DFT results

OsSbSe (P21/c), (001) surface, 11.8 Å film / DFT (r2SCAN) / WF 4.70 eV